DFT results

r²SCAN run on LiAgP2 (space group Cc) finished: conduction-band effective mass normal to the (001) plane = 0.29 mₑ, me* along a = 0.51 mₑ, electron effective mass along [010] = 0.70 mₑ